Compound	Symmetry	Case	Method	Remark	Result
cubic GaAs	#216	substitutional C on the Ga site at the Ga-core 90° Shockley partial, Burgers vector 1/6⟨112⟩, line along ⟨110⟩, glide plane (111), core structure: glide set, with the double-period reconstruction, one defect per 16.0 Å of line	dielectric-dependent r2SCAN hybrid on r2SCAN geometries	the same calculation in r2SCAN missed its lab check in Si; includes the potential of a charged line, which depends on the cell	defect–dislocation binding energy for q = +1, positive for attraction 1.28 eV
the gas-phase reaction HF + cyclo[CH2SiH2CH2SiH2] → CH3SiH2CH2SiH2F	-	second reactant: a molecular model of a carbosilane ring of two Si; surface modeled: a low-k organosilicate	ωB97M-V//ωB97X-D3(BJ)	not checked against measurements	enthalpy of the singlet transition state relative to the separated reactants at 298 K 94.4 kJ/mol
HfO<sub>2</sub>:La (Pca2₁, 6.25% cation-site substitution, 1.56% of O sites vacant for charge balance)	-	(111) layer strained biaxially by -1%, random alloy modelled by a single Hf<sub>30</sub>La<sub>2</sub>O<sub>63</sub> SQS, no domain walls, long axis as 1 and polarization direction as 3, fluorite taken as the nonpolar reference	r2SCAN+rVV10	not checked against measurements	C<sub>44</sub> 95 GPa; C<sub>55</sub> 89 GPa; C<sub>66</sub> 124 GPa
non-crystalline Al<sub>2</sub>O<sub>3</sub> carrying 7.2 OH per nm² of surface	-	F atom (bonded to Xe, and to Al of the surface) of intact adsorbed XeF2, surface coverage 0.90 nm⁻²	r2SCAN ΔSCF on r2SCAN+rVV10 geometries	not checked against measurements; one small patch, and a learned potential made the glass; the surface is metastable, as it has a lower form; at best metastable, as a reacted form is lower	ΔBE_initial(F 1s) vs. F bonded to Xe in XeF<sub>2</sub>(g) 0.99 eV
heavily iodine-doped ZnO (P63mc, 6.25% of the oxygen replaced, 2.6×10²¹ dopant atoms/cm³)	-	without spin-orbit coupling, periodic arrangement of neutral dopant atoms, undoped bulk r2SCAN cell dimensions	LAK on r2SCAN geometries	not checked against measurements	free electrons per dopant 1
aqueous conversion of [Zr(C3H2O4)(OH)2(H2O)3] (distorted pentagonal bipyramidal, singlet, ligand bound by 2 carboxyl O) to [Zr(C3H2O4)(OH)2(H2O)2] (octahedral, singlet, ligand bound by 2 carboxyl O)	-	balanced by liquid water; ligand, in any protonation state: malonate	ωB97M-V/SMD//B3LYP-D4 with no outer waters	not checked against measurements	standard Gibbs free energy change at 25 °C -7.6 kJ/mol
CH<sub>2</sub>CHCH(ads) → CHCHCH(ads) + H(ads) on Si-terminated tetragonal MoSi<sub>2</sub>(112)	-	-	r2SCAN+rVV10//rev-vdW-DF2	not checked against measurements	ΔE of reaction with adsorbates at infinite separation 0.34 eV
alpha-cristobalite SiO<sub>2</sub> (101) surface carrying 4.9 × 10¹⁴ single silanols/cm²	-	band of the O-H stretch of weakly hydrogen-bonded OH bonded to Si (the lower in wavenumber of 2 such; one mode per cell) at the reacting site before the step Hf-O-H* + ZrCl4 → Hf-O-ZrCl3* + HCl (earlier: HfCl4 binds at O-H and loses Cl as HCl, then H2O replaces the grafted group's Cl with OH, releasing HCl (three times)), cell area 1.6 nm²	DFT (PBEsol)	-	mean length of the bonds involved in the stretch 0.985 Å
tetragonal CuAl<sub>2</sub>	#140	-	DFT (r2SCAN)	-	average Bader atomic charge, Cu -2.10 e; average Bader atomic charge, Al 1.05 e
Si<sub>0.5</sub>Ge<sub>0.5</sub>(100)-2×1 capped with one Cl per dimer atom	-	etch step (*Ge)(*Si)SiCl2 + Cl2(g) → (*Si)SiCl3 + *GeCl (Cl2 breaking the Si-Ge back bond; once the site has reacted with 1 Cl2), 1.22 nm² surface cell	HSE06-D3(BJ)//r2SCAN+rVV10	not checked against measurements; includes the strain of a crowded layer; one random arrangement of the alloy	E<sub>ads</sub> of the reactant prior to reaction (more negative = stronger binding) -0.21 eV; reaction energy from the separated reactants to the product -1.77 eV
monoclinic InGaZnO<sub>4</sub>	#10	Au substituting for Ga (Au<sub>Ga</sub>), Ga and Zn ordered in rows, charge +1, spin 1/2, about Cs symmetry, nucleus: O with 1 Au at 1.98 Å and 3 In at 2.22 to 2.39 Å, 3.1 Å from the atom with the most spin	r2SCAN on HSE06 geometries	-	¹⁷O quadrupolar coupling constant C<sub>Q</sub> -7.80 MHz; spin density integrated over the atom's Voronoi cell 0.015 electrons
clean W(110)	-	reaction MoOCl4 → MoOCl3* + Cl* at a full inhibitor layer of acetic acid (bound by AcOH → C2H3O2* + ½ H2; 7.4 per nm²), surface cell area 1.48 nm², p = 10 Pa	transition-state theory on rev-vdW-DF2//r2SCAN+rVV10	not checked against measurements; each molecule is taken to wait as the bound ion; from a constrained structure, not a true saddle; the adsorbed precursor is ionized, so this holds only at about one per cell; the inhibitors move aside, over an unknown barrier; the top may be a constrained point on the way into the layer; with estimated vibrations	Arrhenius parameter E<sub>a</sub> for the rate constant from the adsorbed state at 400 °C 2.79 eV; log10 of the rate constant from the adsorbed state in s⁻¹ at 400 °C -9.1; log10 of the forward turnover frequency in s⁻¹ at 400 °C, neglecting the reverse reaction -9.2
O at the symmetric [1-210] tilt grain boundary with (20-21) boundary plane in hcp Ru	-	Γ = 1/0.72 atoms/nm²	DFT (PBEsol)	the same calculation in r2SCAN missed its lab check	E<sub>seg</sub>,min (from a bulk Ru interstitial site, negative if bound) -1.30 eV
clean Co(0001)	-	ordered monolayer of the thiol C8H18S (R-SH → RS* + ½ H2, R = octyl), 5.44 × 10¹⁴ molecules/cm², 2 per cell	rev-vdW-DF2	this kind of calculation missed its lab check; such tilts were far too large	mean polar angle of the tail axes w.r.t. the surface normal 23 degrees
cubic BN	-	F substituting for N (F<sub>N</sub>), defect conc. 1E20/cm³, charge 0	r2SCAN + T-matrix and Boltzmann transport	this method missed its lab check; rough, as a distortion around the defect is nearly unstable	lattice thermal conductivity κ<sub>L</sub> at 300 K for a boundary mean free path of 20 nm 55.1 W m-1 K-1; lattice thermal conductivity κ<sub>L</sub> at 300 K for a boundary mean free path of 100 nm 131 W m-1 K-1; lattice thermal conductivity κ<sub>L</sub> at 300 K for a boundary mean free path of 1000 nm 218 W m-1 K-1
non-crystalline In-Ga oxide of metal composition In:Ga = 1:5	-	Ga atom (bonded to 4 O; 2.63 Å from the defect) at interstitial H (charge -1; as a hydroxyl; nearest metals Ga at 2.6 Å, Ga at 2.6 Å, In at 2.8 Å, Ga at 3.1 Å and Ga at 3.1 Å)	DFT (r2SCAN)	such values missed their lab check; a learned potential made the glass; metals trap two of the electrons, and in HSE06 such forms are almost never as stable as charge +1	⁷¹Ga quadrupolar coupling constant C_Q -14.6 MHz; EFG asymmetry parameter η 0.77
amorphous In-Ga-Zn oxide (In:Ga:Zn = 1:4:1)	-	Ga atom (neighbours O at 1.85, 1.87, 1.89, 2.00 and 2.17 Å; nearest metal Ga at 2.92 Å; 4.64 Å from the defect) at an O vacancy (charge +1; the missing O was bonded to 1 In, 2 Ga and 1 Zn; nearest metals Ga at 1.8 Å, In at 2.3 Å, Zn at 2.7 Å, Ga at 2.8 Å and Zn at 3.2 Å)	LAK on r2SCAN geometries	not checked against measurements; a learned potential made the glass; the isotropic part lacks core polarization; this form is never the stable one in HSE06	⁶⁹Ga Fermi-contact hyperfine constant 140 MHz; principal hyperfine parameter A<sub>ii</sub>(⁶⁹Ga), smallest by absolute value 136 MHz; principal value of A(⁶⁹Ga) with the second-largest magnitude 136 MHz; principal value of A(⁶⁹Ga) with the largest magnitude 148 MHz
cubic MgO	#225	vacancy-H pair (Vac<sub>Mg</sub>–H<sub>i</sub>), q = +1, S = 1, approx. Cs point group	PBEsol on HSE06 geometries	HSE06, which gave the structure, may spread the hole too far	total hydrogen spin population 0.00 electrons; total magnesium spin population -0.03 electrons; total oxygen spin population 2.03 electrons
reaction CCC* → C2* + C* on Si-terminated TiSi(210) (axes b < c < a)	-	-	optB88-vdW//rev-vdW-DF2	not checked against measurements; the surface itself rearranges	ΔE of reaction with adsorbates at infinite separation 0.73 eV
Ge (Fd-3m) doped with 0.781 at.% substitutional B (3.4×10²⁰ cm⁻³)	-	periodically doped with neutral impurities, r2SCAN cell parameters from before doping, excluding SOC, CB edge read at the L point	TASK on r2SCAN geometries	not checked against measurements	Γ-valley energy relative to the conduction band minimum in the undoped host -0.077 eV; doping-induced shift of the Γ valley relative to the conduction band edge -0.002 eV; energy of the Δ valley (0.81 of the way from Γ to X) above the conduction band minimum in the undoped host 0.439 eV; doping-induced change in the Δ-valley energy (k = 0.81 ΓX) relative to the conduction band edge 0.007 eV
hexagonal Ti<sub>3</sub>SiC<sub>2</sub>	#194	W<sub>i</sub> migration	HSE06 on r2SCAN geometries	not checked against measurements; a hybrid on so coarse a k-mesh is unreliable in a metal	migration energy in the (001) plane 0.56 eV
antipolar HfO<sub>2</sub> (orthorhombic, Pbca, No. 61) with site occupancies of 6.25% Sc (cation) and 3.12% F (anion)	-	σ = 0, single SQS configuration, Hf<sub>30</sub>Sc<sub>2</sub>O<sub>62</sub>F<sub>2</sub>	r2SCAN+rVV10	-	volume per cation 32.89 Å3
HfO<sub>2</sub>(-111) (monoclinic, clean surface)	-	surface Hf atom (bonded to 6 O, and to S of the adsorbate; 1.1 Å below the adsorbate-free surface's top heavy atom) beside intact adsorbed H2S, surface coverage 0.76 nm⁻²	r2SCAN on r2SCAN+rVV10 geometries	at best metastable, as a reacted form is lower	Q<sub>Bader</sub> of Hf (ground state) 2.62 e; Bader charge on Hf in the core-hole state, including the charge of the hole 2.72 e
AlH<sub>2</sub>Cl on the Al-terminated (110) surface of Al<sub>3</sub>Ta	-	-	rev-vdW-DF2	this method missed its lab check	E<sub>ads</sub> (negative if bound) -2.11 eV; formation energy referenced to solid Al and gas-phase HCl and H<sub>2</sub> -2.29 eV